Simulation summary

GaSiTe (R3̄m); r²SCAN+rVV10; formation energy: -0.3 eV/atom
Pt₃Al₄Si₄ (Ibam), (031) facet; r²SCAN; work function: 4.8 eV
InGa₅N₄ (P3m1); r²SCAN; density: 6.34 g/cm³; energy above competing phases: 128 meV/atom; cohesive energy: 3.97 eV/atom; states at Fermi level: 0.21 per eV per atom
HfMo₆S₈ (P1); r²SCAN; shear modulus: 46 GPa; Young's modulus: 120 GPa
TmMgGa (P6̄2m); linear response in r²SCAN; electron-phonon coupling λ: 0.09
BaCaHg₄ (P6/mmm); r²SCAN; density: 9.40 g/cm³; energy above competing phases: -6 meV/atom; cohesive energy: 1.56 eV/atom; states at Fermi level: 0.71 per eV per atom
Ta₇Fe₉Sb₈ (F4̄3m), double counting: fixed, bands: r2scan, kelvin: 600; r²SCAN+DMFT at 600 K with a fixed double counting; resistivity's change with a tenth of the assumed scattering rate: 7 %; paramagnet's power factor at 600 K by DMFT: 0.9 μW/(cm K²); paramagnet's electronic thermal conductivity at 600 K by DMFT: 0.3 W/(m K)
La₃BiFe₄O₁₂ (R3); r²SCAN+U; bulk modulus: 159 GPa